Simulation summary

DFT (r2SCAN) gives tetragonal Ga₂MgMn (P4/mmm) an unscreened plasma frequency of 5.52 eV, an RMS Fermi velocity of 8.46 ×10⁵ m/s, a ρλ of 14.5 ×10⁻¹⁶ Ω m², a smallest principal plasma frequency of 5.42 eV, a largest principal plasma frequency of 5.73 eV and a ρ × λ (best axis) of 13.9 ×10⁻¹⁶ Ω m². DFT (r2SCAN) predicts that ScZr3Zn6 (P21/m) has an unscreened plasma frequency of 2.00 eV, an RMS Fermi velocity of 2.22 ×10⁵ m/s, a ρλ of 30.4 ×10⁻¹⁶ Ω m², a smallest principal plasma frequency of 1.77 eV, a largest principal plasma frequency of 2.30 eV and a ρ × λ (best axis) of 23.7 ×10⁻¹⁶ Ω m². DFT (r2SCAN) gives tetragonal Co₅Mn₂Ti (I4/mmm) an unscreened plasma frequency of 3.22 eV, an RMS Fermi velocity of 2.66 ×10⁵ m/s, a ρλ of 15.3 ×10⁻¹⁶ Ω m², a smallest principal plasma frequency of 2.07 eV, a largest principal plasma frequency of 3.66 eV and a ρ × λ (best axis) of 11.8 ×10⁻¹⁶ Ω m². r2SCAN+U predicts that triclinic F₈NaNp₂ (P1̄) has an unscreened plasma frequency of 0.46 eV, an RMS Fermi velocity of 0.37 ×10⁵ m/s, a ρλ of 93.1 ×10⁻¹⁶ Ω m², a smallest principal plasma frequency of 0.20 eV, a largest principal plasma frequency of 0.65 eV and a ρ × λ (best axis) of 48.6 ×10⁻¹⁶ Ω m².